Computed values

Compound & System & Theory & Result \\
\hline
gaseous HMe-amd & name: N,N'-dimethylacetamidine & ωB97X-D3(BJ) & shortest C-H bond length 1.099 Å; longest C-H bond length 1.107 Å; shortest C-N bond length 1.277 Å; longest C-N bond length 1.451 Å; C-C bond length 1.513 Å; N-H bond length 1.004 Å \\
gaseous Mg(NMe2) & name: (dimethylamido)magnesium & ωB97X-D3(BJ) & Mg-N distance 1.915 Å \\